- Ti<sub>5</sub>O<sub>9</sub> (C2/m): r2SCAN K<sub>0</sub> 179 GPa
- YNi2Si2 (I4/mmm), (103) surface, no spin: r2SCAN surface energy 1.6 J/m²
- potassium hexafluoroplumbate (P-3m1), (01-11) surface plane: r2SCAN ionization potential 9.3 eV
- Cd3Ga2As2Se2S (Pmn21): r2SCAN total magnetic moment per atom 0.0 Bohr magnetons per atom
- NiPtO<sub>3</sub> (R3c): r2SCAN+U total magnetic moment per atom 0.0 Bohr magnetons per atom
- TaOBr<sub>2</sub> (Pmmn), temperature: 300: r2SCAN+rVV10 lattice thermal conductivity along [001] at 300 K obtained by solving the BTE with r2SCAN force constants 11.13 W m-1 K-1
- Na<sub>2</sub>GaAlSn<sub>4</sub> (P2<sub>1</sub>), (10-1) surface plane: r2SCAN surface energy 0.5 J/m²
- Be<sub>2</sub>PH (Pm): r2SCAN+rVV10 formation energy per atom -0.2 eV per atom
- SrSbO<sub>3</sub> (R-3): HSE06 theoretical direct gap E<sub>g</sub>^dir 2.93 eV
- yttrium orthoaluminate (P6<sub>3</sub>cm), temperature: 300, grain: 20: Boltzmann equation in PET-MAD, on a structure that the potential relaxed and DFT didn't average κ<sub>L</sub> at 300 K (MLIP, BTE) 8.63 W m-1 K-1, lattice contribution to the thermal conductivity at 300 K, maximum over all directions (Boltzmann transport, machine-learnt potential) 11.38 W m-1 K-1, smallest principal value of the MLIP-based BTE lattice thermal conductivity tensor at 300 K 7.25 W m-1 K-1, anisotropy factor κ<sub>lat</sub>(max)/κ<sub>lat</sub>(min) at T = 300 K from the BTE with MLIP force constants 1.57, isotopically pure mean κ<sub>L</sub> at 300 K (MLIP, BTE) 8.70 W m-1 K-1, avg. phonon linewidth/frequency (300 K, BTE, ML potential) 2.45 % [expt.: YAlO3 (orthorhombic, Pnma): thermal conductivity 11 W/(m K) (single crystal, 300 K, undoped)]
- Na3TaO4 (P2/c), gap: G0W0: the Bethe-Salpeter equation (on r2SCAN's bands) E<sub>b</sub>^BSE (lowest singlet exciton) 1.923 eV, energy offset ΔE of the lowest optically bright exciton from the lowest singlet state 125 meV, energy of the first non-dark singlet exciton relative to the lowest singlet 21 meV, total oscillator strength of the first bright excitonic transition 0.14 per nm³, polarization-maximized oscillator strength of the lowest bright excitonic transition 0.4 per nm³, ΔE<sub>ST</sub> 485.8 meV
- LaSbS<sub>3</sub> (P2<sub>1</sub>/c): QSGW with the vertex E<sub>g</sub> (QSGW with vertex corrections) 2.52 eV, smallest direct gap in vertex-corrected quasiparticle self-consistent GW 2.55 eV